At the r2SCAN+U level, V6SrO11 in Cc, no. 9 shows an average Bader volume of Sr of 16.2 Å³, an average Bader volume of V of 7.6 Å³ and an average Bader volume of O of 11.7 Å³. According to r2SCAN+rVV10, RbAgSnCl6 in P-31c has an average Bader volume of Rb of 28.8 Å³, an average Bader volume of Ag of 19.8 Å³, an average Bader volume of Sn of 12.5 Å³ and an average Bader volume of Cl of 32.8 Å³. At the r²SCAN level, Co2TaZr in Amm2, no. 38 shows an average Bader volume of Zr of 13.3 Å³, an average Bader volume of Ta of 15.5 Å³ and an average Bader volume of Co of 15.8 Å³. According to r²SCAN, Cu3PtSc4 in R-3m, no. 166 has an average Bader volume of Sc of 11.1 Å³, an average Bader volume of Pt of 29.0 Å³ and an average Bader volume of Cu of 21.2 Å³. At the r²SCAN level, Zn2Mg4Ca in R-3m, no. 166 shows an average Bader volume of Ca of 16.1 Å³, an average Bader volume of Mg of 10.6 Å³ and an average Bader volume of Zn of 48.9 Å³. At the r²SCAN level, BaRh12P6 in R-3m shows an average Bader volume of Ba of 26.1 Å³, an average Bader volume of Rh of 15.9 Å³ and an average Bader volume of P of 12.8 Å³. At the r²SCAN level, PbAu2Yb2 in P4/mbm, no. 127 shows an average Bader volume of Yb of 16.5 Å³, an average Bader volume of Au of 27.8 Å³ and an average Bader volume of Pb of 32.0 Å³. At the r²SCAN level, Au4Cu5Pt in P4/mmm, no. 123 shows an average Bader volume of Pt of 17.3 Å³, an average Bader volume of Cu of 10.8 Å³ and an average Bader volume of Au of 17.9 Å³. At the r2SCAN+rVV10 level, K3AsS4 in Pnma, no. 62 shows an average Bader volume of K of 21.7 Å³, an average Bader volume of As of 14.2 Å³ and an average Bader volume of S of 35.2 Å³. At the r²SCAN level, BaTeO4 in I41/a shows an average Bader volume of Ba of 23.9 Å³, an average Bader volume of Te of 11.6 Å³ and an average Bader volume of O of 16.7 Å³. At the r²SCAN level, Zn4Ag8Ca in I4/mmm, no. 139 shows an average Bader volume of Ca of 14.2 Å³, an average Bader volume of Ag of 19.4 Å³ and an average Bader volume of Zn of 14.2 Å³. At the r²SCAN level, Sn4Pt3Rh in P2/m, no. 10 shows an average Bader volume of Rh of 19.2 Å³, an average Bader volume of Pt of 22.3 Å³ and an average Bader volume of Sn of 18.4 Å³. According to r2SCAN+rVV10, Y4SiSe2 in Cmcm, no. 63 has an average Bader volume of Y of 18.8 Å³, an average Bader volume of Si of 38.8 Å³ and an average Bader volume of Se of 31.4 Å³. At the r2SCAN+U level, ZrCo4Cu3O12 in Immm, no. 71 shows an average Bader volume of Cu of 8.9 Å³, an average Bader volume of Co of 6.8 Å³, an average Bader volume of Zr of 10.0 Å³ and an average Bader volume of O of 9.5 Å³. At the r2SCAN+U level, CuLi2Cl4 in C2/m, no. 12 shows an average Bader volume of Li of 3.7 Å³, an average Bader volume of Cu of 10.7 Å³ and an average Bader volume of Cl of 28.9 Å³. According to r²SCAN, Co6La5 in Cmmm, no. 65 has an average Bader volume of La of 26.0 Å³ and an average Bader volume of Co of 21.1 Å³. According to r2SCAN+U, Ti2Cu2La2Ra2O11 in P4/mmm, no. 123 has an average Bader volume of Ra of 24.3 Å³, an average Bader volume of La of 17.2 Å³, an average Bader volume of Cu of 10.4 Å³, an average Bader volume of Ti of 6.7 Å³ and an average Bader volume of O of 12.3 Å³. According to r2SCAN+rVV10, La4NBrCl4 in C2/m, no. 12 has an average Bader volume of La of 23.2 Å³, an average Bader volume of N of 15.7 Å³, an average Bader volume of Br of 36.5 Å³ and an average Bader volume of Cl of 31.4 Å³. At the r²SCAN level, In5PdRh4 in P4/mmm, no. 123 shows an average Bader volume of Rh of 18.1 Å³, an average Bader volume of Pd of 18.3 Å³ and an average Bader volume of In of 15.2 Å³. According to r²SCAN, PtPd2Ni2Fe2 in C2/m, no. 12 has an average Bader volume of Fe of 10.2 Å³, an average Bader volume of Ni of 11.3 Å³, an average Bader volume of Pd of 15.3 Å³ and an average Bader volume of Pt of 18.1 Å³. According to r²SCAN, Ir7Y4Ge6 in Im-3m, no. 229 has an average Bader volume of Y of 13.3 Å³, an average Bader volume of Ir of 20.4 Å³ and an average Bader volume of Ge of 16.0 Å³. At the r²SCAN level, SrRhGa2 in Cmcm shows an average Bader volume of Sr of 19.7 Å³, an average Bader volume of Rh of 23.2 Å³ and an average Bader volume of Ga of 21.0 Å³. According to r2SCAN+rVV10, C20H12Br5I in P-1, no. 2 has an average Bader volume of C of 10.4 Å³, an average Bader volume of H of 6.6 Å³, an average Bader volume of I of 47.0 Å³ and an average Bader volume of Br of 36.5 Å³. At the r²SCAN level, CdHgK2F6 in P21/c, no. 14 shows an average Bader volume of K of 19.4 Å³, an average Bader volume of Hg of 18.2 Å³, an average Bader volume of Cd of 14.2 Å³ and an average Bader volume of F of 16.0 Å³. At the r²SCAN level, Rh4Fe3Ge in P4/mmm, no. 123 shows an average Bader volume of Fe of 10.2 Å³, an average Bader volume of Rh of 16.0 Å³ and an average Bader volume of Ge of 12.3 Å³. According to r²SCAN, Nb2SbO6 in C2/c, no. 15 has an average Bader volume of Nb of 9.7 Å³, an average Bader volume of Sb of 19.0 Å³ and an average Bader volume of O of 13.0 Å³. At the r²SCAN level, Ru2SbTe3 in Pm shows an average Bader volume of Ru of 18.1 Å³, an average Bader volume of Sb of 23.9 Å³ and an average Bader volume of Te of 25.8 Å³. According to r2SCAN+rVV10, Bi2AcRb3Se6 in C2/m, no. 12 has an average Bader volume of Rb of 28.9 Å³, an average Bader volume of Bi of 24.4 Å³, an average Bader volume of Ac of 26.0 Å³ and an average Bader volume of Se of 39.1 Å³. At the r2SCAN+rVV10 level, PuNiRbSe3 in P21/m, no. 11 shows an average Bader volume of Rb of 27.7 Å³, an average Bader volume of Ni of 13.7 Å³, an average Bader volume of Pu of 20.4 Å³ and an average Bader volume of Se of 34.8 Å³. At the r²SCAN level, PdNi3La2Ge4 in P-4m2, no. 115 shows an average Bader volume of La of 20.6 Å³, an average Bader volume of Ni of 14.8 Å³, an average Bader volume of Pd of 19.0 Å³ and an average Bader volume of Ge of 17.9 Å³. According to r2SCAN+rVV10, Tl3RbBr4 in Cmmm, no. 65 has an average Bader volume of Rb of 28.4 Å³, an average Bader volume of Tl of 33.6 Å³ and an average Bader volume of Br of 41.5 Å³. At the r2SCAN+U level, CaYMn2O6 in Pmc21 shows an average Bader volume of Ca of 11.2 Å³, an average Bader volume of Y of 11.9 Å³, an average Bader volume of Mn of 7.0 Å³ and an average Bader volume of O of 11.9 Å³.